Simulation summary

We ran DFT-PBEsol on Sr₂Zr₃N₅ [P2₁/m] and found that its D_calc is 6.27 g/cm³, its E_compound − E_competing phases is 27 meV per atom and its total DOS at the Fermi energy is 0.17 per eV per atom.
When LiZnSnSbO6 [R3] is calculated with r²SCAN+rVV10, the D_calc is 6.32 g/cm³, the E_compound − E_competing phases is 23 meV per atom and the E_coh is 4.52 eV per atom.
We ran DFT-r2SCAN on Ti₄TaC₅ [I4/m] and found that its D_calc is 6.94 g/cm³, its E_compound − E_competing phases is -1 meV per atom, its E_coh is 7.45 eV per atom and its total DOS at the Fermi energy is 0.20 per eV per atom.
When HgF₂·H₂O [P2₁/c] is calculated with DFT-r2SCAN, the D_calc is 6.48 g/cm³, the E_compound − E_competing phases is 32 meV per atom and the E_coh is 2.93 eV per atom.